First-principles data

formula  symmetry  theory  bulk modulus [GPa]
Ti2PtAg  P4/mmm  MACE-MPA-0 (machine-learned potential)  149
Ta3Ag2Au  C2/m  DFT (PBEsol)  192
trigonal Mo4NbZr  P-3m1  DFT (PBEsol)  220
Ti2MnB6  R-3m  DFT (PBEsol)  246